Computed values

PBEsol gives tetragonal (P42/nmc) ZrO2 with Gd on 12.5% of the cation sites and compensating vacancies on 3.12% of the O sites (stress-free, one quasi-random Zr28Gd4O62 cell) (remark: not checked against measurements; the cell is held, and may deform if free) a one third of the trace of the optical dielectric tensor of 5.42. r2SCAN predicts that 6.25% Ce-substituted polar orthorhombic ZrO2 (Pca21) with layer-by-layer dopant filling of adjacent cation planes normal to b (stress-free, Zr30Ce2O64 cell) (remark: not checked against measurements) has a one third of the trace of the optical dielectric tensor of 5.17. r2SCAN gives t-Hf0.5Zr0.5O2:Fe (P42/nmc) with 6.25% Fe on the cation sublattice and 1.56% charge-compensating V_O on the O sublattice (stress-free, one quasi-random Hf15Zr15Fe2O63 cell) (remark: not checked against measurements; the cell is held, and may deform if free) a one third of the trace of the optical dielectric tensor of 4.95. PBEsol predicts that monoclinic (P21/c) HfO2 with Pb on 6.25% of the cation sites and compensating vacancies on 3.12% of the O sites (stress-free, one quasi-random Hf30Pb2O62 cell) (remark: not checked against measurements) has a one third of the trace of the optical dielectric tensor of 5.13. r2SCAN+rVV10 predicts that HfO2 with the monoclinic P21/c structure, Tb acceptors on 12.5% of the cation sublattice, O-site vacancies (3.12%) providing charge compensation (stress-free, one quasi-random Hf28Tb4O62 cell) (remark: not checked against measurements) has a one third of the trace of the optical dielectric tensor of 4.48. r2SCAN gives tetragonal (P42/nmc) Hf0.5Zr0.5O2 with Ho on 6.25% of the cation sites and compensating vacancies on 1.56% of the O sites (stress-free, one quasi-random Hf15Zr15Ho2O63 cell) (remark: not checked against measurements) a one third of the trace of the optical dielectric tensor of 4.86. LDA gives tetragonal (P42/nmc) HfO2 with Gd on 6.25% of the cation sites, Ce on 3.12% of the cation sites and compensating vacancies on 1.56% of the O sites (stress-free, one quasi-random Hf29Gd2CeO63 cell) (remark: not checked against measurements; the cell is held, and may deform if free) a one third of the trace of the optical dielectric tensor of 5.25. r2SCAN predicts that Hf0.5Zr0.5O2 with the monoclinic P21/c structure, Sb acceptors on 12.5% of the cation sublattice, O-site vacancies (3.12%) providing charge compensation (stress-free, one quasi-random Hf14Zr14Sb4O62 cell) (remark: not checked against measurements) has a one third of the trace of the optical dielectric tensor of 4.91. r2SCAN gives polar orthorhombic (Pca21) Hf0.5Zr0.5O2 with Ta on 3.12% of the cation sites and N on 1.56% of the anion sites (stress-free, one quasi-random Zr16Hf15TaO63N cell) (remark: not checked against measurements) a one third of the trace of the optical dielectric tensor of 4.96. r2SCAN predicts that HfO2 with the monoclinic P21/c structure, Be acceptors on 3.12% of the cation sublattice, O-site vacancies (1.56%) providing charge compensation (stress-free, one quasi-random Hf31BeO63 cell) (remark: not checked against measurements) has a one third of the trace of the optical dielectric tensor of 4.48. LDA gives monoclinic (P21/c) HfO2 with La on 6.25% and Si on 3.12% of cation sites and compensating vacancies on 1.56% of O sites (stress-free, one quasi-random Hf29La2SiO63 cell) (remark: not checked against measurements) a one third of the trace of the optical dielectric tensor of 4.88. r2SCAN gives polar orthorhombic (Pca21) Hf0.5Zr0.5O2 with Ta on 6.25% of the cation sites and N on 3.12% of the anion sites (stress-free, one quasi-random Hf15Zr15Ta2O62N2 cell) (remark: not checked against measurements) a one third of the trace of the optical dielectric tensor of 5.03. HSE06 predicts that polar orthorhombic (Pca21) ZrO2 with Y on 6.25% of the cation sites and F on 3.12% of the anion sites (stress-free, one quasi-random Zr30Y2O62F2 cell) (remark: not checked against measurements) has a one third of the trace of the optical dielectric tensor of 4.57. r2SCAN+rVV10 predicts that Sn-doped monoclinic ZrO2 (P21/c) with 37.5% of cation sites substituted (stress-free, one quasi-random Zr20Sn12O64 cell) (remark: not checked against measurements; the monoclinic phase is strongly distorted) has a one third of the trace of the optical dielectric tensor of 4.64. r2SCAN gives HfO2:Nb,N (P21/c monoclinic) with 6.25% cation-site Nb and 3.12% anion-site N (stress-free, one quasi-random Hf30Nb2O62N2 cell) (remark: not checked against measurements) a one third of the trace of the optical dielectric tensor of 4.76. HSE06 predicts that t-Hf0.5Zr0.5O2:Cd (P42/nmc) with 6.25% Cd on the cation sublattice and 3.12% charge-compensating V_O on the O sublattice (stress-free, one quasi-random Hf15Zr15Cd2O62 cell) (remark: not checked against measurements; the tetragonal cell is distorted, and is tetragonal only on average) has a one third of the trace of the optical dielectric tensor of 4.52. PBEsol gives polar o-ZrO2 with 18.8% of the cations replaced by Ti (stress-free, one quasi-random Zr26Ti6O64 cell) (remark: not checked against measurements) a one third of the trace of the optical dielectric tensor of 5.88. PBEsol gives polar orthorhombic (Pca21) HfO2 with La on 12.5% of the cation sites, Ge on 6.25% of the cation sites and compensating vacancies on 3.12% of the O sites (stress-free, one quasi-random Hf26La4Ge2O62 cell) (remark: not checked against measurements; the polar phase is strongly distorted) a one third of the trace of the optical dielectric tensor of 5.01. LDA predicts that ZrO2, tetragonal, S.G. P42/nmc, 6.25% of cation sites occupied by Sn (stress-free, one quasi-random Zr30Sn2O64 cell) (remark: not checked against measurements) has a one third of the trace of the optical dielectric tensor of 5.56. LDA gives t-ZrO2:Ca (P42/nmc) with 6.25% Ca on the cation sublattice and 3.12% charge-compensating V_O on the O sublattice (stress-free, one quasi-random Zr30Ca2O62 cell) (remark: not checked against measurements; the cell is held, and may deform if free) a one third of the trace of the optical dielectric tensor of 5.44. PBEsol gives tetragonal (P42/nmc) ZrO2 with Y on 6.25% of the cation sites and compensating vacancies on 1.56% of the O sites (clamped to the polar phase's (111) plane at 0% biaxial strain, in its own lowest orientation, one quasi-random Zr30Y2O63 cell) (remark: not checked against measurements) a one third of the trace of the optical dielectric tensor of 5.49. r2SCAN+rVV10 predicts that polar orthorhombic (Pca21) ZrO2 with Gd on 6.25% of the cation sites and F on 3.12% of the anion sites (stress-free, one quasi-random Zr30Gd2O62F2 cell) (remark: not checked against measurements) has a one third of the trace of the optical dielectric tensor of 4.94. PBEsol predicts that tetragonal (P42/nmc) Hf0.5Zr0.5O2 with Si on 6.25% of the cation sites (clamped to the polar phase's (001) plane at +1% biaxial strain, in its own lowest orientation, one quasi-random Hf15Zr15Si2O64 cell) (remark: not checked against measurements; the tetragonal cell is distorted, and is tetragonal only on average) has a one third of the trace of the optical dielectric tensor of 5.15. HSE06 gives polar o-HfO2 co-doped on the cation sublattice with In (12.5%) and Nb (12.5%) (stress-free, one quasi-random Hf24In4Nb4O64 cell) (remark: not checked against measurements) a one third of the trace of the optical dielectric tensor of 4.57. LDA gives tetragonal (P42/nmc) HfO2 co-doped with La on 3.12% and Al on 3.12% of the cation sites, with compensating vacancies on 1.56% of the O sites (stress-free, one quasi-random Hf30LaAlO63 cell) (remark: not checked against measurements; the tetragonal cell is distorted, and is tetragonal only on average) a one third of the trace of the optical dielectric tensor of 5.14. r2SCAN predicts that t-HfO2:Y (P42/nmc) with 12.5% Y on the cation sublattice and 3.12% charge-compensating V_O on the O sublattice (clamped to the polar phase's (001) plane at 0% biaxial strain, in its own lowest orientation, one quasi-random Hf28Y4O62 cell) (remark: not checked against measurements; the tetragonal cell is distorted, and is tetragonal only on average) has a one third of the trace of the optical dielectric tensor of 4.55. PBEsol gives t-HfO2:Dy (P42/nmc) with 18.8% Dy on the cation sublattice and 4.69% charge-compensating V_O on the O sublattice (stress-free, one quasi-random Hf26Dy6O61 cell) (remark: not checked against measurements; the tetragonal cell is distorted, and is tetragonal only on average; nearer to cubic than to tetragonal) a one third of the trace of the optical dielectric tensor of 5.00. r2SCAN+rVV10 gives polar orthorhombic (Pca21) HfO2 with Nd on 12.5% of the cation sites and compensating vacancies on 3.12% of the O sites (stress-free, one quasi-random Hf28Nd4O62 cell) (remark: not checked against measurements; the polar phase is strongly distorted) a one third of the trace of the optical dielectric tensor of 4.65. PBEsol predicts that Gd/Ta co-doped tetragonal HfO2 (P42/nmc) with 12.5% Gd and 12.5% Ta on the cation sites (stress-free, one quasi-random Hf24Gd4Ta4O64 cell) (remark: not checked against measurements; the tetragonal cell is distorted, and is tetragonal only on average) has a one third of the trace of the optical dielectric tensor of 5.21. LDA gives t-HfO2:Ba (P42/nmc) with 3.12% Ba on the cation sublattice and 1.56% charge-compensating V_O on the O sublattice (clamped to the polar phase's (001) plane at 0% biaxial strain, in its own lowest orientation, one quasi-random Hf31BaO63 cell) (remark: not checked against measurements; the tetragonal cell is distorted, and is tetragonal only on average) a one third of the trace of the optical dielectric tensor of 5.14. r2SCAN+rVV10 gives t-Hf0.5Zr0.5O2:Gd (P42/nmc) with 6.25% Gd on the cation sublattice and 1.56% charge-compensating V_O on the O sublattice (clamped to the polar phase's (111) plane at 0% biaxial strain, in its own lowest orientation, one quasi-random Hf15Zr15Gd2O63 cell) (remark: not checked against measurements; the tetragonal cell is distorted, and is tetragonal only on average) a one third of the trace of the optical dielectric tensor of 4.87. r2SCAN gives polar o-ZrO2 with 3.12% of the cations replaced by Si (stress-free, one quasi-random Zr31SiO64 cell) (remark: not checked against measurements) a one third of the trace of the optical dielectric tensor of 4.98.